Simulation summary

When free carriers (electrons) in NaBaIrH6 (space group F-43m) is calculated with HSE06 + SOC, the thermoelectric power (TEP) at 600 K with doping of 1e+18 per cubic centimetre is -630 uV/K, the thermoelectric power (TEP) at 600 K with doping of 1e+19 per cubic centimetre is -432 uV/K, the thermoelectric power (TEP) at 600 K with doping of 1e+20 per cubic centimetre is -239 uV/K and the thermoelectric power (TEP) at 600 K with doping of 1e+21 per cubic centimetre is -84 uV/K.

We ran r2SCAN on La3CuGeS7 (space group P6_3) and found that its calculated electronic band gap is 2.07 eV. Experiment gives La3CuGeS7 (P63) a band gap of 2.57 eV (hexagonal, approximate value).